Task: estimate the PET-OMat-S (machine-learned potential) result for AgInGa5 [P4/mmm] (remark: doubtful: it relaxed to a cell whose proportions differ from the given one's by over 8%).
Answer: energy of formation 0.05 eV per atom

Q: What does DFT (LDA) give for C6F8O4 [P-1] (remark: doubtful: it includes the strain energy of another functional's geometry)?
A: The energy of formation is -1.47 eV per atom.

Task: estimate the DFT (PBEsol) result for BaCrF6 [Fm-3m].
Answer: energy of formation -3.04 eV per atom

Q: What does DFT (LDA) give for Rb2PdPtO4 [Amm2]?
A: The energy of formation is -1.20 eV per atom.